Calculated properties

We ran r2SCAN on r2SCAN+rVV10 geometries on a surface O atom (bonded to Hf, and to W of the adsorbate; 0.6 Å above the adsorbate-free surface's top heavy atom) beside reacted WF6 (split into F5W (on Hf and O) and F (on Hf)) on clean (-111) face of HfO2 in the monoclinic phase (coverage 0.76 per nm²) (remark: other products may be lower) and found that its Q_Bader of O (ground state) is -1.05 e and its Bader atomic charge q(O) in the core-hole final state, hole charge counted is -0.68 e.
We ran DFT-r2SCAN on interstitial H next to interstitial O in α-quartz SiO2 (P3221) (charge -1, atom: O with 1 H at 0.96 Å and 1 Si at 1.68 Å, part of the defect) and found that its QTAIM atomic charge of O in the ground state is -1.43 e and its shift in the QTAIM atomic charge of O from its value in the defect-free crystal is 0.19 e.
We ran r2SCAN on r2SCAN+rVV10 geometries on a surface O atom (bonded to 2 H and Al; 0.1 Å below the adsorbate-free surface's top heavy atom) beside reacted HCl (split into Cl (on Al) and H (on O)) on amorphous Al2O3 surface with OH at an areal density of 7.2 nm⁻² (coverage 0.90 per nm²) (remark: one small patch, and a learned potential made the glass; the surface is metastable, as it has a lower form; other products may be lower) and found that its Q_Bader of O (ground state) is -1.42 e and its Bader atomic charge q(O) in the core-hole final state, hole charge counted is -1.03 e.